Computed values

According to MS2, SiC (silicon carbide) (Ama2, no. 40) has a near-Fermi-level density of states (DOS, window half-width ≈ 0.4 eV) of 0.167 states/eV per atom.

According to DFT (PBE), L21 VMn₂Si has a near-Fermi-level density of states (DOS, window half-width ≈ 0.2 eV) of 0.599 states/eV per atom, an average band velocity magnitude at EF of 2.572 10⁵ m/s, a spin polarization near EF of -59.81 % and a largest atomic spin magnetic moment of 0.670 Bohr magnetons.

According to TPSS, Pb₃S₂Se (101̄0) (P3̄m1, no. 164) (7.3 Å film) has a CBM depth below vacuum of 4.00 eV.

According to DFT-LDA, PbGeO₄ (Pmn2₁, no. 31) has an E_f of -1.51 eV per atom.

At the RPBE level, InAlO₃ (010) (Cc, no. 9) (12.1 Å film) shows a CBM depth below vacuum of 4.14 eV.

At the HSE06 hybrid DFT level, ScAlN₂ (010) (C2/m, no. 12) (7.6 Å film) shows an ionization energy of 4.38 eV.

According to rev-vdW-DF2, SnSiC₂ (110) (I4̄2d, no. 122) (10.1 Å film) has a calculated band gap Eg of 0.49 eV.

At the HSE06@PBE level, a 2D sheet of Ga₂SeS (P3̄m1, no. 164) (4 layers) shows an ionization energy of 5.78 eV.

According to WC, In3AlGa2P5As (P1) has a direction-averaged hole mass mh (harmonic mean) of 0.145 m_e.

At the HSE06@PBE level, InGaSTe (100) (Pmn2₁, no. 31) (4.1 Å film) shows an ionization energy of 5.65 eV.

At the DFT (PBEsol) level, InBAsP (100) (Pmn2₁, no. 31) (5.5 Å film) shows a γ_surf of 0.76 J/m^2.

At the DFT (PBE) level, CuAl2-type iron digermanide (101) (9.4 Å film) (remark: not the ground state) shows a near-Fermi-level density of states (DOS, window half-width ≈ 0.2 eV) of 0.526 states/eV per atom, a spin polarization near EF of -32.25 % and a largest atomic spin magnetic moment of 1.793 Bohr magnetons.